DFT results

According to transition-state theory on optB88-vdW//r2SCAN+rVV10, the reaction [C6H6N]* + HfCl4 → Cl* + [C6H6N]HfCl3* at a full inhibitor layer of aniline (bound by aniline → C6H6N* + ½ H2; 3.9 per nm²), less one molecule per cell, on Mo(110) surface covered by half a monolayer of oxygen on triply coordinated sites in a (2×1) pattern (1.82 nm² cell, gas at 10 Pa) (remark: not checked against measurements; from a constrained structure, not a true saddle; the top may be a constrained point on the way into the layer; with estimated vibrations) has a decadic logarithm of the rate coefficient in s⁻¹ for reaction out of the adsorbed state at 250 °C of 4.6.
At the transition-state theory on r2SCAN+rVV10 level, the reaction AlHMe2 → C2H6Al* + H* (by C-H scission, on the surface's metal atoms; AlHMe2 = hydridodimethylaluminium) at a full inhibitor layer of butanethiol (bound by BuSH → C4H9S* + ½ H2; 5.6 per nm²) on bare TiN(100) (1.78 nm² cell, gas at 10 Pa) (remark: not checked against measurements; an unconfirmed saddle; assumes that the H is carried off; its electronic state is in doubt; other bonds change too; the inhibitors move aside, over an unknown barrier; the reference layer relaxed to a lower form; with estimated vibrations) shows a log10(r_net / s⁻¹) per site at 150 °C, competing reactions neglected of -21.7, a log10(r_net / s⁻¹) per site at 250 °C, competing reactions neglected of -18.0 and a log10(r_net / s⁻¹) per site at 350 °C, competing reactions neglected of -15.5.
At the optB88-vdW//r2SCAN+rVV10 level, the reaction [C4H9S]* + Si(OH)(OtBu)3 → OH* + [C4H9S]Si(OtBu)3 (Si(OH)(OtBu)3 = tris(tert-butoxy)(hydroxy)silane) at a full inhibitor layer of butanethiol (bound by BuSH → C4H9S* + ½ H2; 6.1 per nm²), less one molecule per cell, on bare Cu(111) slab (1.48 nm² cell) (remark: not checked against measurements; a surface atom is drawn up, over an unknown barrier; an inhibitor lifts off the surface, over an unknown barrier; from a constrained structure, not a true saddle) shows a ΔE_TS (vs. separated reactants) of 2.61 eV and an activation energy E_a referenced to the adsorbed state of 3.51 eV.
According to transition-state theory on optB88-vdW//r2SCAN+rVV10, the reaction [C2H5O]* + Ru(EtCp)(dmpd) → dmpd* + [C2H5O]Ru(EtCp) (Ru(EtCp)(dmpd) = (2,4-dimethylpentadienyl)(ethylcyclopentadienyl)ruthenium) at a full inhibitor layer of ethanol (bound by EtOH → C2H5O* + ½ H2; 5.7 per nm²) on bare Ru(0001) slab (1.57 nm² cell, gas at 10 Pa) (remark: not checked against measurements; a higher saddle may lie on the way; an inhibitor lifts off the surface, over an unknown barrier; from a constrained structure, not a true saddle; the separated products may be too high; with estimated vibrations) has a log10(r_net / s⁻¹) per site at 150 °C, competing reactions neglected of -32.6, a log10(r_net / s⁻¹) per site at 250 °C, competing reactions neglected of -25.9 and a log10(r_net / s⁻¹) per site at 350 °C, competing reactions neglected of -21.4.